DFT results

Q: What does DFT-PBEsol give for tetragonal Fe4CoBi4 (I4/m)?
A: The cell volume per atom is 19.3 Å^3/atom.

Task: estimate the Stillinger-Weber (force field) result for triclinic ZnCd4S4Se (P1).
Answer: cell volume per atom 24.4 Å^3/atom

Task: estimate the DFT-PBEsol result for MnCo4Pd (P3m1) (remark: doubtful).
Answer: cell volume per atom 11.1 Å^3/atom

Task: estimate the DFT-PBEsol result for tetragonal MgZrIrRh (P-42m).
Answer: cell volume per atom 16.0 Å^3/atom